DFT results

Q: What does DFT-PBEsol give for MoTiH (space group Amm2, no. 38) (biaxially strained by -0.8% in the (001) plane)?
A: The longest distance from H to its first shell of neighbours is 1.826 Å and the strain normal to the (001) plane is 0.661 %.